DFT results

[DFT-r2SCAN] amorphous InGaZnO4 of low density (4.75 g/cm³), H atom (neighbours Ga at 1.63 Å (which has 3 O), Zn at 1.94 Å (3 O); nearest O at 2.74 and 2.92 Å) at an O vacancy holding one H (charge +1; as H on metal; the missing O was bonded to 1 Ga and 2 Zn; nearest metals Ga at 1.8 Å, Zn at 2.1 Å, Zn at 2.8 Å, In at 3.1 Å and Ga at 3.7 Å) (remark: such values missed their lab check, which had only other elements; a learned potential made the glass): ²H NMR quadrupolar coupling parameter C_Q = 0.067 MHz, EFG tensor asymmetry = 0.14